Calculated properties

compound  system  functional  remark  result
Si-I  H interstitial defect paired with substitutional Pt (Hᵢ–Pt_{Si}), M_tot = 0 μ_B at q = +1, M_tot = 1 μ_B at q = 0  HISS  one vibration describes it poorly; such values missed their lab check  Huang Rhys factor (charge +1, from the geometry of charge 0) 10; effective phonon energy (charge +1, along the +1/0 configuration coordinate) 18 meV; Huang Rhys factor (charge 0, from the geometry of charge +1) 17; effective phonon energy (charge 0, along the +1/0 configuration coordinate) 13 meV; emission width at 0 K (electron capture at charge +1) 0.10 eV; emission width at 0 K (hole capture at charge 0) 0.06 eV
amorphous InGaZnO4  O atom (bonded to 2 In and 1 Ga; 3.07 Å from the defect) at an O vacancy (charge 0; the missing O was bonded to 1 In, 1 Ga and 1 Zn; nearest metals In at 1.6 Å, Ga at 1.7 Å, Zn at 2.2 Å, Zn at 3.0 Å and Ga at 3.6 Å)  DFT-r2SCAN  such values missed their lab check; a learned potential made the glass  quadrupole coupling C_Q of ¹⁷O 4.84 MHz; field-gradient asymmetry η 0.34